Calculated properties

According to r2SCAN, ordered Sr$_{0.75}$Ca$_{0.25}$Zn (P4/mmm, #123) has an ε″ (interband, 3 eV) of 4.0 and an ε″ (interband, 5 eV) of 4.3.
According to r2SCAN, TaNi2Ru (P4/mmm) has an ε″ (interband, 3 eV) of 23 and an ε″ (interband, 5 eV) of 11.
According to r2SCAN, Mg4 Ni3 Rh1 (R$\bar{3}$m, #166) has an ε″ (interband, 0.5 eV) of 66, an ε″ (interband, 0.75 eV) of 52, an ε″ (interband, 1 eV) of 39, an ε″ (interband, 1.25 eV) of 30, an ε″ (interband, 1.5 eV) of 24 and an ε″ (interband, 2 eV) of 12.
According to r2SCAN, Al2 Ca1 Sn2 (P$\bar{3}$m1, #164) has an ε″ (interband, 3 eV) of 26 and an ε″ (interband, 5 eV) of 6.0.
At the r2SCAN level, Fe2 Si2 Tb1 (I4/mmm, #139) shows an ε″ (interband, 3 eV) of 12 and an ε″ (interband, 5 eV) of 7.6.
According to r2SCAN, Sr2PtGa4Sn2 (I4/mmm) has an ε″ (interband, 3 eV) of 18 and an ε″ (interband, 5 eV) of 4.9.
According to r2SCAN, Mn4 Rh1 V5 (P4/mmm, #123) has an ε″ (interband, 0.5 eV) of 74, an ε″ (interband, 0.75 eV) of 41, an ε″ (interband, 1 eV) of 29, an ε″ (interband, 1.25 eV) of 27, an ε″ (interband, 1.5 eV) of 25 and an ε″ (interband, 2 eV) of 19.
At the r2SCAN level, As3 Ca2 Ni4 Pd1 (P$\bar{4}$m2, #115) shows an ε″ (interband, 3 eV) of 7.5 and an ε″ (interband, 5 eV) of 6.8.